DFT results

r²SCAN run on ScCuAl2 in Cmcm finished: mean Bader basin volume (Sc) = 11.8 Å³, mean Bader basin volume (Cu) = 25.1 Å³, mean Bader basin volume (Al) = 14.0 Å³
r²SCAN+U+rVV10 run on trigonal AgFe₂I₆Cl₂ in P3̄ finished: mean Bader basin volume (Ag) = 19.4 Å³, mean Bader basin volume (Fe) = 13.5 Å³, mean Bader basin volume (I) = 44.3 Å³, mean Bader basin volume (Cl) = 35.4 Å³
r²SCAN+rVV10 run on trigonal Fr₃P₂Cl₉ in P3̄m1 finished: mean Bader basin volume (Fr) = 39.7 Å³, mean Bader basin volume (P) = 12.6 Å³, mean Bader basin volume (Cl) = 30.1 Å³
r²SCAN run on tetragonal BaSrSi in P4/nmm finished: mean Bader basin volume (Ba) = 35.1 Å³, mean Bader basin volume (Sr) = 22.3 Å³, mean Bader basin volume (Si) = 54.4 Å³
r²SCAN+U run on monoclinic TiWO₄ in P2/m finished: mean Bader basin volume (Ti) = 6.9 Å³, mean Bader basin volume (W) = 10.8 Å³, mean Bader basin volume (O) = 12.2 Å³
r²SCAN+U run on monoclinic Rb₃Sr₂UO₆ in C2/m finished: mean Bader basin volume (Rb) = 24.8 Å³, mean Bader basin volume (Sr) = 17.4 Å³, mean Bader basin volume (U) = 15.8 Å³, mean Bader basin volume (O) = 16.7 Å³
r²SCAN run on La2YSn7 in Cmmm finished: mean Bader basin volume (La) = 24.4 Å³, mean Bader basin volume (Y) = 17.0 Å³, mean Bader basin volume (Sn) = 31.0 Å³
r²SCAN run on orthorhombic ZrPt in Pnma finished: mean Bader basin volume (Zr) = 13.5 Å³, mean Bader basin volume (Pt) = 24.7 Å³